Relaxed structures from a DFT study of Ge on Si's site at the C core of the basal 30° Shockley partial in SiC (P63mc)

They can include metastable forms and reference structures, such as a clean host or a free molecule. Learned potentials proposed many of the starting structures, and made any amorphous part.

The defect in the dipole's cell (C448GeSi447), relaxed in r2SCAN:
896
Lattice="19.1785 -20.1684 -0.681 18.2296 20.1684 0.7312 0 0 12.3107" pbc="T T T"
Si 11.886 0.264 0.04
Si 20.817 -2.2 0.134
C 15.397 -0.33 0.087
C 17.269 -17.957 0.194
Si 20.834 -17.333 0.198
C 20.897 -5.353 0.243
Si 19.105 -4.729 0.23
C 19.052 -2.834 0.159
C 24.431 -2.8 0.186
Si 15.492 -2.22 0.193
Si 26.208 -2.137 0.198
C 15.552 -15.435 0.287
C 20.887 -15.442 0.252
Si 19.113 -14.809 0.262
C 19.141 -12.914 0.293
C 24.499 -12.922 0.317
Si 15.585 -12.289 0.326
Si 20.925 -12.289 0.294
C 15.593 -10.405 0.326
C 20.932 -10.398 0.304
Si 17.369 -9.773 0.304
Si 22.713 -9.762 0.326
C 17.362 -7.88 0.286
C 22.706 -7.86 0.319
Si 15.583 -7.262 0.299
Si 20.918 -7.244 0.285
C 15.562 -5.377 0.272
Si 13.782 -4.758 0.311
Si 24.473 -4.696 0.28
C 13.742 -2.864 0.274
Si 10.257 -2.333 0.326
C 13.806 -12.905 0.366
C 10.257 -10.393 0.428
C 26.287 -10.401 0.387
Si 12.036 -9.776 0.377
C 12.033 -7.894 0.357
Si 10.252 -7.287 0.417
Si 26.284 -7.211 0.394
C 10.249 -5.415 0.42
C 26.28 -5.299 0.36
Si 28.07 -9.766 0.453
C 28.066 -7.854 0.479
Si 8.478 -4.784 0.496
Si 29.895 -4.699 0.545
C 8.485 -2.901 0.537
C 31.673 -5.35 0.599
C 29.939 -2.801 0.605
Ge 8.684 0.252 0.609
C 3.219 -2.846 0.668
Si 4.997 -2.224 0.652
Si 31.753 -2.192 0.692
C 5.074 -0.329 0.751
C 31.88 -0.297 0.839
Si 3.324 0.311 0.779
Si 35.42 0.321 0.84
Si 30.142 0.344 0.912
C 3.425 2.202 0.877
Si 7.046 2.804 0.947
C 8.852 2.191 1.012
C 30.202 2.242 1.027
Si 33.739 2.845 0.963
C 7.085 4.698 1.001
Si 5.3 5.344 0.968
Si 7.111 7.864 1.044
Si 28.48 2.971 1.144
Si 10.699 5.303 1.128
Si 32.017 5.373 1.071
C 10.69 7.216 1.128
C 28.49 4.826 1.165
Si 26.71 5.419 1.242
C 26.708 7.296 1.233
Si 12.473 7.855 1.209
Si 28.488 7.903 1.174
C 12.465 9.755 1.218
Si 24.926 10.397 1.229
C 24.928 12.278 1.224
C 24.998 2.252 1.317
C 12.497 4.685 1.262
C 23.182 4.752 1.323
Si 16.077 5.349 1.33
Si 21.404 5.372 1.344
C 16.052 7.246 1.286
C 21.384 7.263 1.311
Si 17.828 7.875 1.306
Si 23.153 7.895 1.286
C 17.818 9.765 1.294
C 23.149 9.775 1.267
Si 14.249 10.39 1.264
Si 19.596 10.398 1.294
C 14.253 12.291 1.284
C 19.603 12.291 1.301
Si 12.472 12.924 1.25
Si 17.827 12.914 1.31
Si 23.157 12.906 1.271
C 17.852 14.804 1.341
C 23.172 14.788 1.302
Si 16.08 15.438 1.341
Si 21.409 15.429 1.339
Si 25.073 0.352 1.438
C 14.341 2.19 1.424
C 19.706 2.215 1.429
Si 12.524 2.787 1.357
Si 17.918 2.837 1.428
Si 23.223 2.864 1.373
C 17.865 4.726 1.36
C 16.131 17.333 1.402
Si 17.921 17.963 1.419
C 23.342 -0.298 1.527
Si 19.807 0.32 1.536
C 18.001 19.859 1.498
C 18.06 -0.322 1.575
Si 14.453 0.298 1.601
C 19.93 -17.959 1.723
Si 18.166 -17.329 1.741
C 16.394 -2.847 1.732
C 21.73 -2.823 1.696
Si 18.15 -2.211 1.686
Si 23.501 -2.182 1.69
C 12.663 -0.351 1.694
C 18.215 -15.44 1.796
Si 16.446 -14.806 1.826
Si 21.791 -14.814 1.801
C 21.818 -12.915 1.831
Si 18.252 -12.29 1.836
C 18.26 -10.402 1.841
Si 20.039 -9.768 1.84
C 14.695 -7.882 1.847
C 20.03 -7.872 1.826
Si 18.248 -7.253 1.817
C 18.225 -5.365 1.781
C 23.581 -5.334 1.821
Si 16.441 -4.74 1.792
Si 21.782 -4.718 1.776
C 27.206 -2.721 1.818
Si 12.828 -2.235 1.806
C 16.471 -12.914 1.856
Si 12.924 -12.276 1.915
Si 23.605 -12.291 1.854
C 12.928 -10.399 1.907
C 23.609 -10.395 1.871
Si 14.702 -9.773 1.868
Si 25.393 -9.758 1.916
C 25.387 -7.847 1.922
Si 12.913 -7.268 1.883
Si 23.597 -7.23 1.863
C 12.894 -5.381 1.866
Si 11.114 -4.761 1.943
Si 27.191 -4.654 1.905
C 11.067 -2.834 1.947
Si 9.364 -9.777 1.976
C 9.362 -7.901 1.962
Si 7.589 -7.278 2.022
Si 28.965 -7.223 2.036
C 7.597 -5.402 2.046
C 28.975 -5.317 2.053
Si 5.836 -4.754 2.107
Si 7.658 -2.267 2.129
Si 29.051 -2.159 2.146
Si 32.581 -4.722 2.162
C 5.871 -2.862 2.167
C 32.632 -2.825 2.23
Si 2.346 -2.209 2.218
Si 34.431 -2.201 2.268
C 7.788 -0.384 2.257
C 2.418 -0.314 2.296
Si 0.666 0.318 2.318
Si 6.011 0.289 2.29
Si 27.635 0.55 2.349
C 34.52 -0.306 2.368
Si 32.762 0.329 2.404
C 6.123 2.178 2.45
Si 4.341 2.822 2.434
C 29.274 -0.293 2.456
C 32.845 2.219 2.498
C 4.393 4.715 2.491
Si 9.783 2.746 2.635
Si 31.092 2.86 2.568
C 9.793 4.659 2.636
C 31.125 4.749 2.616
Si 8 5.316 2.565
C 8.007 7.227 2.589
C 27.62 2.368 2.707
Si 29.37 5.417 2.696
C 29.377 7.294 2.705
Si 9.793 7.853 2.657
C 9.787 9.758 2.682
Si 11.569 10.394 2.748
Si 25.852 2.917 2.826
C 25.827 4.79 2.799
Si 13.395 5.33 2.803
Si 24.054 5.396 2.846
C 13.375 7.232 2.763
C 24.043 7.281 2.822
Si 15.154 7.866 2.813
Si 20.493 7.883 2.848
Si 25.817 7.902 2.778
C 15.144 9.759 2.809
C 20.485 9.769 2.831
C 25.815 9.775 2.76
Si 16.925 10.394 2.831
Si 22.261 10.401 2.811
C 11.569 12.301 2.774
C 16.931 12.291 2.844
C 22.267 12.288 2.813
Si 15.152 12.915 2.833
Si 20.495 12.913 2.841
C 11.606 2.139 2.9
C 22.356 2.229 2.931
C 15.191 4.714 2.869
C 20.527 4.735 2.895
Si 18.745 5.36 2.892
C 18.721 7.254 2.852
C 15.178 14.808 2.864
C 20.516 14.8 2.872
Si 18.748 15.435 2.89
C 18.794 17.329 2.948
C 26.054 -0.247 2.991
Si 22.446 0.335 3.047
C 17.038 2.205 2.976
Si 15.239 2.824 2.951
Si 20.577 2.847 2.954
C 15.404 -0.335 3.131
C 20.699 -0.312 3.094
Si 17.15 0.31 3.089
C 19.05 -2.834 3.239
Si 20.815 -2.199 3.214
C 17.269 -17.957 3.271
Si 20.835 -17.333 3.275
C 20.887 -15.442 3.329
Si 19.113 -14.809 3.339
C 15.563 -5.377 3.346
C 20.896 -5.354 3.322
Si 19.104 -4.729 3.309
C 13.743 -2.868 3.331
C 24.448 -2.787 3.263
Si 15.492 -2.223 3.258
Si 26.236 -2.118 3.282
Si 11.789 0.256 3.295
C 15.553 -15.435 3.364
C 13.806 -12.905 3.443
C 19.141 -12.914 3.37
C 24.499 -12.922 3.394
Si 15.585 -12.289 3.402
Si 20.925 -12.29 3.371
C 15.593 -10.405 3.401
C 20.932 -10.398 3.382
Si 17.369 -9.773 3.38
Si 22.713 -9.763 3.404
C 12.033 -7.895 3.434
C 17.362 -7.88 3.362
C 22.705 -7.862 3.397
Si 15.583 -7.262 3.376
Si 20.918 -7.244 3.364
C 26.282 -5.299 3.436
Si 13.783 -4.759 3.383
Si 24.479 -4.689 3.357
C 10.256 -10.391 3.506
C 26.287 -10.401 3.465
Si 12.037 -9.776 3.452
Si 28.07 -9.766 3.531
Si 10.253 -7.29 3.485
Si 26.285 -7.21 3.471
C 10.248 -5.419 3.491
C 28.067 -7.854 3.556
Si 8.476 -4.796 3.587
Si 29.893 -4.7 3.628
Si 10.227 -2.318 3.596
C 31.672 -5.35 3.677
C 8.475 -2.925 3.651
C 3.218 -2.846 3.74
C 29.935 -2.803 3.695
Si 4.996 -2.223 3.723
Si 31.748 -2.187 3.776
C 5.073 -0.327 3.802
Si 3.323 0.312 3.84
C 31.86 -0.293 3.935
Si 8.589 0.262 3.861
Si 35.422 0.321 3.918
Si 30.102 0.352 4.007
C 3.426 2.203 3.952
Si 7.035 2.804 4.029
Si 33.739 2.845 4.04
Si 5.299 5.345 4.047
C 8.812 2.14 4.095
C 30.205 2.24 4.111
C 7.081 4.697 4.08
Si 32.018 5.374 4.148
Si 7.11 7.863 4.122
C 10.216 -0.508 4.16
Si 28.474 2.927 4.23
C 28.486 4.802 4.246
Si 10.701 5.304 4.204
C 10.691 7.217 4.205
C 12.503 4.69 4.333
Si 26.712 5.414 4.32
C 26.709 7.293 4.311
Si 12.474 7.855 4.287
Si 28.487 7.905 4.252
C 12.465 9.755 4.296
C 23.149 9.775 4.344
Si 14.249 10.39 4.341
Si 24.926 10.398 4.306
C 24.928 12.28 4.3
Si 12.472 12.923 4.328
Si 23.158 12.907 4.347
C 24.998 2.261 4.391
Si 12.538 2.797 4.428
Si 23.224 2.865 4.448
C 17.864 4.724 4.438
C 23.182 4.753 4.4
Si 16.076 5.348 4.408
Si 21.404 5.372 4.421
C 16.052 7.245 4.364
C 21.384 7.264 4.388
Si 17.827 7.875 4.384
Si 23.153 7.895 4.363
C 17.817 9.764 4.372
Si 19.596 10.398 4.372
C 14.253 12.291 4.362
C 19.603 12.291 4.379
Si 17.827 12.914 4.388
C 17.852 14.804 4.419
C 23.173 14.79 4.376
Si 16.081 15.438 4.418
Si 21.409 15.43 4.414
Si 25.113 0.369 4.499
C 14.357 2.191 4.496
C 19.704 2.215 4.508
Si 17.915 2.835 4.506
C 16.132 17.333 4.479
Si 17.922 17.963 4.497
C 23.363 -0.289 4.588
Si 19.797 0.319 4.615
C 18.002 19.858 4.577
C 12.847 -0.367 4.749
C 18.042 -0.321 4.655
Si 14.537 0.297 4.662
C 19.933 -17.96 4.801
Si 18.167 -17.33 4.819
C 16.383 -2.843 4.81
C 21.734 -2.82 4.771
Si 18.143 -2.21 4.764
Si 23.506 -2.174 4.763
C 18.215 -15.44 4.874
Si 16.446 -14.806 4.904
Si 21.789 -14.811 4.879
C 16.47 -12.913 4.934
C 21.817 -12.913 4.909
Si 18.251 -12.29 4.914
Si 23.606 -12.293 4.932
C 18.259 -10.402 4.919
C 23.61 -10.396 4.95
Si 14.707 -9.778 4.945
Si 20.038 -9.768 4.918
C 14.706 -7.895 4.925
C 20.029 -7.872 4.904
Si 18.246 -7.253 4.895
Si 23.598 -7.23 4.939
C 12.928 -5.42 4.944
C 18.222 -5.364 4.859
C 23.583 -5.334 4.895
Si 16.436 -4.738 4.871
Si 21.784 -4.716 4.853
C 27.197 -2.731 4.899
Si 12.874 -2.262 4.879
Si 12.924 -12.276 4.992
C 12.929 -10.398 4.985
Si 25.393 -9.758 4.994
C 9.364 -7.893 5.04
C 25.388 -7.846 5
Si 12.93 -7.288 4.961
Si 11.154 -4.84 5.017
Si 27.188 -4.657 4.984
C 11.168 -3.01 5.018
Si 9.365 -9.773 5.054
Si 7.587 -7.281 5.102
Si 28.965 -7.224 5.114
C 7.589 -5.409 5.127
C 28.973 -5.321 5.132
Si 5.828 -4.758 5.185
Si 32.583 -4.724 5.239
C 5.842 -2.871 5.245
Si 7.601 -2.254 5.203
Si 29.022 -2.148 5.225
C 32.636 -2.828 5.305
Si 2.352 -2.209 5.296
Si 34.433 -2.201 5.345
C 7.612 -0.36 5.31
C 2.434 -0.314 5.375
C 34.526 -0.307 5.442
Si 0.672 0.317 5.397
Si 5.926 0.302 5.375
C 29.161 -0.263 5.517
Si 32.773 0.33 5.473
C 6.1 2.188 5.53
Si 4.332 2.832 5.514
C 32.848 2.22 5.575
Si 31.096 2.863 5.642
C 4.388 4.721 5.569
Si 8.003 5.312 5.641
Si 9.8 2.741 5.694
C 9.797 4.654 5.707
C 31.127 4.751 5.693
C 8.008 7.223 5.666
Si 9.793 7.851 5.735
C 27.591 2.372 5.78
Si 29.372 5.42 5.765
C 13.374 7.23 5.842
C 29.377 7.296 5.779
C 9.787 9.757 5.76
C 25.816 9.777 5.837
Si 11.569 10.393 5.826
C 10.245 -0.517 5.902
Si 25.837 2.928 5.901
C 25.821 4.797 5.879
Si 13.394 5.327 5.883
Si 24.051 5.399 5.924
C 18.721 7.254 5.929
C 24.042 7.283 5.9
Si 15.154 7.865 5.891
Si 20.494 7.883 5.925
Si 25.817 7.903 5.855
C 15.143 9.759 5.886
C 20.486 9.769 5.909
Si 16.925 10.393 5.908
Si 22.262 10.401 5.888
C 11.569 12.301 5.852
C 16.931 12.29 5.922
C 22.268 12.29 5.89
Si 15.153 12.915 5.91
Si 20.495 12.914 5.918
C 15.179 14.807 5.942
C 20.517 14.801 5.95
C 25.947 -0.285 6.048
C 11.638 2.154 5.958
C 22.36 2.229 6.008
Si 15.236 2.823 6.032
Si 20.579 2.846 6.031
C 15.19 4.713 5.95
C 20.528 4.735 5.972
Si 18.746 5.36 5.969
Si 18.749 15.436 5.968
C 18.797 17.33 6.026
Si 22.458 0.335 6.115
Si 27.59 0.553 6.143
C 17.036 2.206 6.058
C 15.396 -0.331 6.241
C 20.708 -0.312 6.166
Si 11.87 0.264 6.201
Si 17.146 0.311 6.186
C 17.269 -17.957 6.349
C 19.052 -2.834 6.314
C 24.431 -2.8 6.342
Si 15.492 -2.22 6.348
Si 20.818 -2.2 6.289
Si 20.834 -17.333 6.354
C 15.552 -15.435 6.443
C 20.887 -15.442 6.407
Si 19.113 -14.809 6.418
C 19.141 -12.914 6.448
Si 20.925 -12.29 6.449
C 17.362 -7.88 6.441
Si 20.918 -7.244 6.441
C 15.563 -5.377 6.427
C 20.897 -5.353 6.399
Si 19.105 -4.729 6.385
Si 24.473 -4.696 6.435
C 13.743 -2.864 6.429
Si 26.208 -2.137 6.354
C 13.806 -12.905 6.521
C 24.501 -12.926 6.472
Si 15.585 -12.289 6.482
C 15.593 -10.405 6.481
C 20.932 -10.398 6.46
C 26.287 -10.402 6.542
Si 12.037 -9.776 6.532
Si 17.369 -9.773 6.459
Si 22.714 -9.762 6.481
C 12.033 -7.895 6.512
C 22.706 -7.861 6.475
Si 15.583 -7.262 6.455
Si 26.284 -7.211 6.55
C 26.28 -5.299 6.516
Si 13.782 -4.758 6.466
Si 10.25 -2.321 6.49
C 10.257 -10.393 6.583
Si 28.07 -9.766 6.609
C 28.066 -7.854 6.635
Si 10.253 -7.289 6.572
C 10.249 -5.417 6.575
Si 8.479 -4.789 6.651
Si 29.895 -4.699 6.701
C 8.487 -2.911 6.692
C 31.673 -5.35 6.754
C 3.218 -2.846 6.823
C 29.939 -2.801 6.761
Si 4.996 -2.223 6.808
Si 31.753 -2.192 6.847
Si 8.668 0.246 6.753
C 5.071 -0.329 6.909
Si 3.322 0.312 6.936
C 31.88 -0.297 6.994
Si 35.419 0.321 6.995
C 3.424 2.202 7.033
Si 30.142 0.344 7.067
Si 7.051 2.787 7.099
Si 33.739 2.845 7.119
Si 5.303 5.338 7.123
C 8.849 2.114 7.152
C 30.202 2.242 7.182
C 7.09 4.685 7.156
Si 32.017 5.373 7.226
Si 7.111 7.861 7.199
Si 28.48 2.971 7.299
C 28.49 4.826 7.32
Si 10.698 5.298 7.282
C 10.69 7.213 7.283
Si 28.488 7.903 7.329
C 12.498 4.684 7.417
Si 26.71 5.419 7.397
C 16.053 7.246 7.441
C 26.708 7.296 7.388
Si 12.473 7.854 7.364
Si 23.153 7.895 7.441
C 12.464 9.754 7.374
C 17.818 9.765 7.449
C 23.149 9.774 7.422
Si 14.248 10.39 7.419
Si 19.596 10.398 7.449
Si 24.926 10.397 7.384
C 14.253 12.291 7.439
C 24.927 12.277 7.379
Si 12.472 12.923 7.406
Si 23.158 12.906 7.426
C 24.998 2.252 7.472
Si 12.525 2.786 7.511
Si 23.223 2.864 7.528
C 17.866 4.725 7.515
C 23.182 4.752 7.479
Si 16.078 5.349 7.485
Si 21.404 5.372 7.499
C 21.383 7.263 7.466
Si 17.828 7.875 7.461
C 19.603 12.291 7.456
Si 17.827 12.914 7.465
C 17.852 14.804 7.497
C 23.173 14.79 7.457
Si 16.08 15.438 7.496
Si 21.409 15.43 7.494
Si 25.073 0.352 7.594
C 14.342 2.189 7.579
C 19.707 2.215 7.584
Si 17.918 2.837 7.583
C 16.131 17.333 7.557
Si 17.921 17.963 7.575
C 18.061 -0.322 7.73
C 23.342 -0.298 7.683
Si 19.808 0.32 7.69
C 18 19.859 7.653
Si 18.151 -2.211 7.841
Si 23.501 -2.182 7.846
C 12.666 -0.354 7.846
Si 14.454 0.297 7.755
C 19.93 -17.959 7.879
Si 18.166 -17.329 7.897
C 18.226 -5.365 7.936
Si 16.442 -4.74 7.948
Si 21.782 -4.718 7.932
C 16.395 -2.847 7.886
C 21.73 -2.823 7.851
C 18.215 -15.44 7.951
Si 16.446 -14.806 7.981
Si 21.792 -14.815 7.956
C 16.471 -12.914 8.011
C 21.819 -12.916 7.986
Si 18.252 -12.29 7.992
Si 23.606 -12.293 8.009
C 18.26 -10.402 7.997
C 23.609 -10.396 8.026
Si 14.703 -9.773 8.023
Si 20.039 -9.768 7.995
C 14.695 -7.883 8.003
C 20.031 -7.872 7.981
Si 12.914 -7.269 8.039
Si 18.248 -7.253 7.973
Si 23.597 -7.23 8.018
C 12.895 -5.383 8.021
C 23.581 -5.334 7.976
C 27.206 -2.721 7.973
Si 12.83 -2.237 7.96
Si 12.924 -12.277 8.07
C 12.928 -10.4 8.062
Si 9.364 -9.777 8.13
Si 25.393 -9.759 8.071
C 9.361 -7.902 8.117
C 25.387 -7.847 8.077
Si 11.114 -4.763 8.097
Si 27.191 -4.654 8.061
C 11.069 -2.838 8.101
Si 7.588 -7.28 8.178
Si 28.965 -7.223 8.191
C 7.597 -5.405 8.2
C 28.975 -5.317 8.208
Si 5.837 -4.753 8.262
Si 32.581 -4.722 8.317
C 5.875 -2.858 8.321
Si 7.665 -2.263 8.272
Si 29.051 -2.159 8.301
C 7.828 -0.371 8.349
C 32.632 -2.825 8.385
Si 2.345 -2.209 8.373
Si 34.431 -2.201 8.424
Si 6.024 0.285 8.437
C 2.415 -0.314 8.451
C 34.52 -0.306 8.523
Si 0.664 0.318 8.474
Si 27.635 0.549 8.504
C 29.274 -0.293 8.612
Si 32.762 0.329 8.559
C 6.126 2.173 8.606
Si 4.344 2.819 8.589
C 4.395 4.713 8.647
C 32.845 2.219 8.653
Si 31.092 2.861 8.723
Si 8.001 5.31 8.719
C 8.008 7.223 8.743
Si 9.782 2.727 8.782
C 9.792 4.646 8.786
C 31.125 4.749 8.771
Si 9.793 7.852 8.811
C 9.787 9.757 8.837
C 27.62 2.368 8.862
Si 29.37 5.417 8.851
C 13.376 7.231 8.918
C 29.377 7.294 8.86
Si 25.817 7.902 8.934
C 25.815 9.775 8.915
Si 11.569 10.393 8.903
C 11.569 12.301 8.93
Si 25.851 2.917 8.982
C 15.192 4.713 9.024
C 25.827 4.79 8.955
Si 13.396 5.329 8.957
Si 18.745 5.36 9.047
Si 24.054 5.396 9.001
C 18.721 7.254 9.007
C 24.043 7.28 8.978
Si 15.154 7.866 8.968
Si 20.493 7.883 9.003
C 15.144 9.759 8.964
C 20.485 9.769 8.987
Si 16.925 10.394 8.986
Si 22.261 10.401 8.966
C 16.931 12.291 8.999
C 22.267 12.288 8.967
Si 15.152 12.915 8.988
Si 20.494 12.913 8.996
C 15.178 14.807 9.019
C 20.515 14.8 9.027
Si 18.748 15.435 9.045
C 26.054 -0.247 9.147
C 11.609 2.134 9.053
C 17.039 2.205 9.132
C 22.356 2.229 9.087
Si 15.24 2.824 9.106
Si 20.577 2.847 9.109
C 20.527 4.735 9.05
C 18.793 17.329 9.103
C 20.7 -0.312 9.249
Si 17.153 0.31 9.243
Si 22.446 0.335 9.203
C 15.408 -0.335 9.284
C 17.269 -17.957 9.427
Si 20.836 -17.333 9.43
C 19.05 -2.834 9.395
C 24.448 -2.787 9.418
Si 15.494 -2.224 9.412
Si 20.815 -2.199 9.369
Si 26.236 -2.118 9.437
Si 11.797 0.252 9.446
C 15.553 -15.435 9.52
C 20.888 -15.443 9.485
Si 19.113 -14.81 9.495
C 19.141 -12.914 9.526
Si 20.925 -12.29 9.526
C 20.932 -10.398 9.537
Si 17.369 -9.773 9.536
C 17.363 -7.88 9.517
Si 15.583 -7.263 9.532
Si 20.918 -7.244 9.519
C 15.564 -5.378 9.501
C 20.896 -5.354 9.478
Si 13.784 -4.761 9.538
Si 19.104 -4.729 9.464
Si 24.479 -4.689 9.512
C 13.745 -2.87 9.485
C 13.806 -12.905 9.598
C 24.5 -12.923 9.55
Si 15.585 -12.289 9.558
C 15.593 -10.405 9.556
C 26.287 -10.402 9.62
Si 12.037 -9.777 9.608
Si 22.713 -9.763 9.559
C 12.034 -7.896 9.589
C 22.705 -7.862 9.552
Si 10.253 -7.292 9.64
Si 26.285 -7.21 9.626
C 10.248 -5.423 9.644
C 26.282 -5.299 9.591
C 10.256 -10.391 9.661
Si 28.07 -9.767 9.686
C 28.067 -7.854 9.711
Si 8.477 -4.798 9.738
Si 10.231 -2.326 9.745
C 31.672 -5.35 9.832
Si 29.893 -4.7 9.783
C 8.476 -2.927 9.798
C 3.218 -2.846 9.894
C 29.935 -2.803 9.851
Si 4.996 -2.224 9.877
Si 31.748 -2.187 9.932
C 5.074 -0.328 9.947
Si 3.324 0.311 9.991
Si 8.598 0.256 9.987
C 31.86 -0.293 10.09
Si 35.422 0.321 10.073
C 3.428 2.201 10.108
Si 30.102 0.352 10.162
Si 7.038 2.801 10.184
Si 33.739 2.845 10.196
C 7.083 4.695 10.235
Si 5.3 5.343 10.202
C 10.226 -0.517 10.309
C 8.816 2.136 10.25
C 30.205 2.24 10.266
Si 32.018 5.373 10.304
Si 7.111 7.862 10.276
Si 28.474 2.927 10.386
C 28.486 4.802 10.401
Si 10.702 5.303 10.354
C 10.691 7.216 10.357
Si 12.474 7.854 10.441
Si 28.487 7.905 10.407
C 24.998 2.261 10.546
C 12.504 4.689 10.487
Si 26.712 5.414 10.475
C 16.052 7.245 10.519
C 21.383 7.264 10.544
C 26.709 7.293 10.466
Si 17.827 7.875 10.539
Si 23.153 7.895 10.518
C 12.465 9.755 10.451
C 17.817 9.764 10.527
C 23.149 9.775 10.5
Si 14.249 10.39 10.497
Si 19.596 10.398 10.527
Si 24.926 10.398 10.461
C 14.253 12.291 10.517
C 19.603 12.291 10.534
C 24.928 12.28 10.456
Si 12.472 12.923 10.483
Si 17.827 12.914 10.543
Si 23.158 12.906 10.501
C 23.172 14.789 10.53
Si 12.538 2.795 10.582
Si 23.224 2.865 10.603
C 17.864 4.724 10.594
C 23.182 4.753 10.556
Si 16.076 5.348 10.563
Si 21.404 5.372 10.576
C 17.852 14.804 10.575
Si 16.081 15.438 10.574
Si 21.409 15.43 10.569
C 16.132 17.333 10.635
C 23.363 -0.289 10.743
Si 25.113 0.369 10.654
C 14.359 2.191 10.651
C 19.704 2.215 10.663
Si 17.916 2.835 10.662
Si 17.921 17.963 10.652
C 18.002 19.858 10.732
C 18.042 -0.321 10.811
Si 14.544 0.297 10.815
Si 19.797 0.319 10.77
C 21.734 -2.82 10.926
Si 18.143 -2.21 10.92
Si 23.506 -2.174 10.918
C 12.858 -0.368 10.898
C 19.933 -17.961 10.956
Si 18.167 -17.33 10.974
C 18.216 -15.44 11.029
Si 21.789 -14.811 11.034
C 18.222 -5.364 11.014
Si 16.437 -4.738 11.026
Si 21.784 -4.716 11.008
C 16.383 -2.843 10.966
Si 12.876 -2.264 11.032
Si 16.446 -14.806 11.059
C 16.47 -12.913 11.089
C 21.817 -12.914 11.064
Si 12.924 -12.276 11.147
Si 18.251 -12.29 11.069
Si 23.605 -12.292 11.087
C 12.929 -10.398 11.14
C 18.259 -10.402 11.074
C 23.609 -10.395 11.104
Si 14.708 -9.779 11.101
Si 20.038 -9.768 11.073
Si 25.393 -9.758 11.149
C 14.706 -7.896 11.08
C 20.029 -7.872 11.059
Si 12.931 -7.29 11.116
Si 18.246 -7.253 11.051
Si 23.597 -7.23 11.094
C 12.93 -5.423 11.099
C 23.582 -5.334 11.05
Si 27.188 -4.657 11.139
C 27.197 -2.731 11.054
Si 9.365 -9.773 11.209
C 9.364 -7.893 11.196
C 25.388 -7.846 11.155
Si 11.156 -4.847 11.169
C 11.172 -3.021 11.165
Si 7.588 -7.28 11.257
Si 28.965 -7.224 11.269
C 7.589 -5.407 11.281
C 28.973 -5.321 11.287
Si 5.826 -4.761 11.34
Si 7.597 -2.264 11.346
Si 32.583 -4.723 11.394
C 5.839 -2.877 11.399
Si 29.022 -2.148 11.38
C 7.594 -0.381 11.405
C 32.636 -2.828 11.46
Si 2.353 -2.21 11.451
Si 34.433 -2.201 11.5
C 2.436 -0.314 11.528
Si 5.924 0.301 11.521
C 34.527 -0.307 11.598
Si 0.674 0.317 11.551
Si 32.773 0.33 11.628
C 29.161 -0.263 11.673
C 6.105 2.188 11.687
C 32.848 2.22 11.73
Si 4.335 2.831 11.67
C 4.388 4.721 11.725
Si 9.804 2.758 11.848
Si 31.096 2.863 11.797
C 31.127 4.751 11.848
Si 8.002 5.316 11.796
C 8.008 7.226 11.821
C 27.591 2.372 11.935
C 9.8 4.665 11.859
Si 29.372 5.42 11.92
C 29.377 7.296 11.934
Si 9.793 7.852 11.889
C 9.787 9.757 11.915
C 10.293 -0.55 12.008
C 25.821 4.797 12.034
Si 13.393 5.326 12.038
C 13.374 7.23 11.997
Si 15.153 7.865 12.046
Si 25.817 7.903 12.01
C 15.143 9.758 12.042
C 25.816 9.777 11.992
Si 11.57 10.394 11.981
Si 22.262 10.401 12.044
C 11.569 12.301 12.007
C 22.268 12.29 12.045
C 11.638 2.154 12.113
Si 25.837 2.928 12.056
C 15.189 4.713 12.106
C 20.528 4.735 12.127
Si 18.746 5.36 12.124
Si 24.051 5.399 12.079
C 18.721 7.254 12.085
C 24.042 7.283 12.055
Si 20.494 7.883 12.081
C 20.486 9.769 12.064
Si 16.925 10.393 12.064
C 16.931 12.29 12.077
Si 15.153 12.915 12.066
Si 20.495 12.914 12.074
C 15.179 14.807 12.097
C 20.517 14.801 12.105
Si 18.749 15.436 12.123
C 25.947 -0.285 12.203
C 17.036 2.206 12.214
C 22.36 2.229 12.164
Si 15.236 2.823 12.187
Si 20.579 2.846 12.186
C 18.797 17.33 12.181
C 20.708 -0.312 12.322
Si 17.146 0.311 12.342
Si 22.457 0.335 12.27
Si 27.59 0.553 12.298
